First-principles data

r2SCAN with hybrid band edges gives amorphous Be0.8Ta0.2O1.11N0.12 on Ge (remark: a learned potential made the glass; this method failed its lab check) an electron barrier of 2.541 eV and a hole barrier of 2.804 eV.
r2SCAN+rVV10 with HSE06 band edges gives Gd2O3(110) covered by ZrSi2(001) (remark: this method failed a lab check: a barrier's change between two metals on one substrate; 4f levels left out) an electron barrier of 1.57 eV and a hole barrier of 3.82 eV.